First-principles data

According to r2SCAN, Al1 Ba1 Cu1 [P2₁3, #198] has a density of 4.74 g/cc, an energy above the convex hull of competing phases of 36 meV/atom, an atomisation energy per atom of 3.38 eV/atom and a Fermi-level density of states of 0.23 per eV per atom.
At the r2SCAN level, Ca1 Pt2 Sb2 Y1 [P4̄m2, #115] shows a density of 8.78 g/cc, an atomisation energy per atom of 4.94 eV/atom and a Fermi-level density of states of 0.47 per eV per atom.
According to r2SCAN, Ba5Mo4SbO8F21 [P1] has a density of 4.87 g/cc, an energy above the convex hull of competing phases of 12 meV/atom and an atomisation energy per atom of 5.11 eV/atom.
At the r2SCAN level, TaWCN [Pmm2] shows a density of 15.29 g/cc, an energy above the convex hull of competing phases of 46 meV/atom, an atomisation energy per atom of 7.80 eV/atom and a Fermi-level density of states of 0.07 per eV per atom.
According to PBEsol, ReFeB4 [Pmma] has a density of 9.54 g/cc and a Fermi-level density of states of 0.24 per eV per atom.
At the r2SCAN level, CsBaSr2Ge4 [Pmmn] shows a density of 4.70 g/cc, an energy above the convex hull of competing phases of 56 meV/atom, an atomisation energy per atom of 3.29 eV/atom and a Fermi-level density of states of 0.43 per eV per atom.
According to r2SCAN, Al1 Be1 O4 Sc1 [Pnma, #62] has a density of 3.52 g/cc, an energy above the convex hull of competing phases of 124 meV/atom and an atomisation energy per atom of 6.55 eV/atom.
At the PBEsol level, Al2 Au2 Hf3 Ni1 Sn1 [Imm2, #44] shows a density of 10.96 g/cc and an energy above the convex hull of competing phases of 73 meV/atom.
At the r2SCAN level, Be3 Si1 W2 [R3̄m, #166] shows a density of 10.73 g/cc, an energy above the convex hull of competing phases of 44 meV/atom, an atomisation energy per atom of 5.61 eV/atom and a Fermi-level density of states of 0.32 per eV per atom.
At the r2SCAN+U+rVV10 level, Mo1 O4 Sn1 [P2₁3, #198] shows a density of 4.95 g/cc and an energy above the convex hull of competing phases of 250 meV/atom.
At the r2SCAN+rVV10 level, Bi1 K2 S1 Te1 [P1̄, #2] shows a density of 4.04 g/cc, an energy above the convex hull of competing phases of 87 meV/atom and an atomisation energy per atom of 2.89 eV/atom.
According to r2SCAN+rVV10, Ag9 Te4 [I4₁22, #98] has a density of 8.32 g/cc, an energy above the convex hull of competing phases of 88 meV/atom, an atomisation energy per atom of 2.93 eV/atom and a Fermi-level density of states of 0.22 per eV per atom.
According to r2SCAN, B12 Hf4 Hg2 Li1 Sc2 [P3̄m1, #164] has a density of 9.21 g/cc, an energy above the convex hull of competing phases of 158 meV/atom, an atomisation energy per atom of 6.02 eV/atom and a Fermi-level density of states of 0.28 per eV per atom.
At the r2SCAN+rVV10 level, Cd1 H2 Rb2 Te2 Zn1 [Pna2₁, #33] shows a density of 4.51 g/cc, an energy above the convex hull of competing phases of 33 meV/atom and an atomisation energy per atom of 2.41 eV/atom.
According to r2SCAN, In1 Ni4 Zr1 [F4̄3m, #216] has a density of 9.07 g/cc, an energy above the convex hull of competing phases of -15 meV/atom, an atomisation energy per atom of 4.81 eV/atom and a Fermi-level density of states of 0.80 per eV per atom.
At the r2SCAN+U level, Fe5 Mg1 O9 [P1̄, #2] shows a density of 4.91 g/cc and an energy above the convex hull of competing phases of 48 meV/atom.
According to r2SCAN, Ba1 Nb1 O6 Sb1 [P312, #149] has a density of 5.23 g/cc, an energy above the convex hull of competing phases of 47 meV/atom and an atomisation energy per atom of 5.67 eV/atom.
According to r2SCAN, La6 N14 Sr1 Zr7 [R3̄, #148] has a density of 7.13 g/cc, an atomisation energy per atom of 6.45 eV/atom and a Fermi-level density of states of 0.26 per eV per atom.
According to r2SCAN+rVV10, Be2 F1 N1 [P4̄m2, #115] has a density of 2.72 g/cc and an atomisation energy per atom of 5.29 eV/atom.
At the r2SCAN+rVV10 level, Al3 Br2 Li3 Sb2 Te2 [P4̄m2, #115] shows a density of 3.78 g/cc, an energy above the convex hull of competing phases of 18 meV/atom and an atomisation energy per atom of 3.39 eV/atom.
According to r2SCAN, B12 Mg1 Si2 [Pbcm, #57] has a density of 2.47 g/cc and an atomisation energy per atom of 5.77 eV/atom.
At the r2SCAN+rVV10 level, Al2 As1 Sb1 [I4̄2d, #122] shows a density of 4.04 g/cc, an energy above the convex hull of competing phases of 18 meV/atom and an atomisation energy per atom of 3.74 eV/atom.
According to r2SCAN, Ti2CN [R-3m] has a density of 5.13 g/cc, an energy above the convex hull of competing phases of 6 meV/atom and a Fermi-level density of states of 0.33 per eV per atom.
According to r2SCAN+U, O3 Ti1 V1 [R3̄, #148] has a density of 4.65 g/cc and an energy above the convex hull of competing phases of -29 meV/atom.
According to r2SCAN, Na3Ga2(PO4)2F3 [Cmcm] has a density of 3.58 g/cc, an energy above the convex hull of competing phases of -13 meV/atom and an atomisation energy per atom of 4.84 eV/atom.
According to r2SCAN+rVV10, Na2AgAs [Cmme] has a density of 4.15 g/cc, an energy above the convex hull of competing phases of 89 meV/atom and an atomisation energy per atom of 2.48 eV/atom.
At the r2SCAN+rVV10 level, As1 K3 S11 Sm4 Sr5 [Pmma, #51] shows a density of 4.11 g/cc and an energy above the convex hull of competing phases of 28 meV/atom.
At the r2SCAN level, BeSiAs2 [Pmc21] shows a density of 4.10 g/cc, an energy above the convex hull of competing phases of 16 meV/atom and an atomisation energy per atom of 3.82 eV/atom.
According to r2SCAN+rVV10, Mo1 Nb2 O11 W1 [P2₁/m, #11] has a density of 5.46 g/cc and an atomisation energy per atom of 6.45 eV/atom.
At the r2SCAN level, Bi1 Ir4 O14 Pb3 [R3̄m, #166] shows a density of 11.11 g/cc, an energy above the convex hull of competing phases of 1 meV/atom, an atomisation energy per atom of 4.70 eV/atom and a Fermi-level density of states of 0.28 per eV per atom.
According to r2SCAN, C9 Sr4 Th1 [Im3̄m, #229] has a density of 4.77 g/cc, an energy above the convex hull of competing phases of 40 meV/atom and an atomisation energy per atom of 6.00 eV/atom.
According to rev-vdW-DF2, Cu2 I1 Se1 [R3m, #160] has a density of 5.82 g/cc, an energy above the convex hull of competing phases of 27 meV/atom and a Fermi-level density of states of 0.56 per eV per atom.